Computed values

We ran MACE-MPA-0 (machine-learned potential) on Co3S4Ta (space group P-43m, cubic) (remark: not the ground state) and found that its shear modulus (Hill average) is 31.51 GPa, its Young's modulus (Hill average) is 81.29 GPa, its elastic constant C11 is 124.6 GPa, its elastic constant C12 is 34.45 GPa, its elastic constant C44 is 24.71 GPa and its Poisson's ratio (Hill average) is 0.290.
We ran PET-OMat-S (machine-learned potential) on LaPtC2 (space group Amm2) and found that its shear modulus (Hill average) is 63.61 GPa, its Young's modulus (Hill average) is 164.9 GPa, its Poisson's ratio (Hill average) is 0.297, its longitudinal speed of sound in a polycrystal is 4.804 km/s, its transverse speed of sound in a polycrystal is 2.583 km/s and its elastic Debye temperature is 343.7 K.
We ran PET-MAD-S 1.6 (machine-learned potential) on MgZn2S2Se (space group P3m1) and found that its shear modulus (Hill average) is 27.64 GPa, its Young's modulus (Hill average) is 72.46 GPa, its elastic constant C11 is 108.7 GPa, its elastic constant C12 is 44.95 GPa, its elastic constant C13 is 37.59 GPa and its elastic constant C33 is 117.0 GPa.
We ran PET-OMat-S (machine-learned potential) on Al5PtTaTi (space group Pmm2, orthorhombic) and found that its shear modulus (Hill average) is 75.49 GPa, its Young's modulus (Hill average) is 189.4 GPa, its Poisson's ratio (Hill average) is 0.255, its longitudinal speed of sound in a polycrystal is 5.594 km/s, its transverse speed of sound in a polycrystal is 3.209 km/s and its elastic Debye temperature is 422.7 K.
When Mg2SSe4Zn3 (space group Cm, monoclinic) is calculated with MACE-MPA-0 (machine-learned potential), the shear modulus (Hill average) is 22.22 GPa, the Young's modulus (Hill average) is 58.53 GPa, the Poisson's ratio (Hill average) is 0.317, the longitudinal speed of sound in a polycrystal is 4.525 km/s, the transverse speed of sound in a polycrystal is 2.344 km/s and the elastic Debye temperature is 269.6 K.
We ran PET-OMat-S (machine-learned potential) on HgMg3S2Te2 (space group P3m1, trigonal) and found that its shear modulus (Hill average) is 13.98 GPa, its Young's modulus (Hill average) is 37.57 GPa, its elastic constant C11 is 61.18 GPa, its elastic constant C12 is 33.42 GPa, its elastic constant C13 is 27.56 GPa and its elastic constant C33 is 62.08 GPa.
When Au5GaSb (space group P4/mmm, tetragonal) is calculated with MACE-MPA-0 (machine-learned potential), the shear modulus (Hill average) is 8.86 GPa, the Young's modulus (Hill average) is 25.83 GPa, the elastic constant C11 is 119.1 GPa, the elastic constant C12 is 82.18 GPa, the elastic constant C13 is 95.76 GPa and the elastic constant C33 is 127.1 GPa.
When Cd2RuTi3 (space group P4/mmm, tetragonal) is calculated with PET-OMat-S (machine-learned potential), the shear modulus (Hill average) is 44.04 GPa, the Young's modulus (Hill average) is 116.8 GPa, the elastic constant C11 is 200.7 GPa, the elastic constant C12 is 67.11 GPa, the elastic constant C13 is 96.27 GPa and the elastic constant C33 is 113.6 GPa.
We ran DFT-PBEsol on AlO2SY (space group P4mm, tetragonal) and found that its shear modulus (Hill average) is 69.26 GPa, its Young's modulus (Hill average) is 175.6 GPa, its elastic constant C11 is 250.3 GPa, its elastic constant C12 is 111.2 GPa and its elastic constant C13 is 65.74 GPa.
When CoIrAg (space group I4mm) is calculated with PET-OMat-S (machine-learned potential), the shear modulus (Hill average) is 68.93 GPa, the Young's modulus (Hill average) is 178.8 GPa, the elastic constant C11 is 272.7 GPa, the elastic constant C12 is 60.37 GPa, the elastic constant C13 is 117.1 GPa and the elastic constant C33 is 188.4 GPa.
When Ag2HgS2Se2Si (space group Fmm2, orthorhombic) is calculated with DFT-PBEsol, the shear modulus (Hill average) is 16.27 GPa, the Young's modulus (Hill average) is 44.83 GPa, the Poisson's ratio (Hill average) is 0.378, the longitudinal speed of sound in a polycrystal is 3.742 km/s, the transverse speed of sound in a polycrystal is 1.657 km/s and the elastic Debye temperature is 194.8 K.
We ran DFT-HSE06 on Y2Si3Al3 (space group Pmmm) and found that its shear modulus (Hill average) is 43.77 GPa, its Young's modulus (Hill average) is 111.5 GPa, its Poisson's ratio (Hill average) is 0.274, its longitudinal speed of sound in a polycrystal is 6.019 km/s, its transverse speed of sound in a polycrystal is 3.359 km/s and its elastic Debye temperature is 422.1 K.
We ran SevenNet-0 (machine-learned potential) on Na4NbO12Ta3 (space group Im-3m, cubic) and found that its shear modulus (Hill average) is 99.71 GPa, its Young's modulus (Hill average) is 254.6 GPa, its elastic constant C11 is 412.4 GPa, its elastic constant C12 is 79.06 GPa, its elastic constant C44 is 69.76 GPa and its Poisson's ratio (Hill average) is 0.277.
When CsRb3S2 (space group P-4m2, tetragonal) is calculated with SevenNet-l3i5 (machine-learned potential), the shear modulus (Hill average) is 5.63 GPa, the Young's modulus (Hill average) is 14.95 GPa, the elastic constant C11 is 21.73 GPa, the elastic constant C12 is 13.70 GPa, the elastic constant C13 is 7.85 GPa and the elastic constant C33 is 27.49 GPa.
When Al2As4Ga5Sb3 (space group R3m, rhombohedral) is calculated with SevenNet-0 (machine-learned potential), the shear modulus (Hill average) is 19.58 GPa, the Young's modulus (Hill average) is 51.77 GPa, the elastic constant C11 is 77.20 GPa, the elastic constant C12 is 35.58 GPa, the elastic constant C13 is 31.92 GPa and the elastic constant C33 is 83.43 GPa.
When Ti3Zn2Al (space group P4/mmm) is calculated with SevenNet-0 (machine-learned potential), the shear modulus (Hill average) is 26.48 GPa, the Young's modulus (Hill average) is 74.21 GPa, the elastic constant C11 is 141.3 GPa, the elastic constant C12 is 116.6 GPa, the elastic constant C13 is 112.9 GPa and the elastic constant C33 is 164.7 GPa.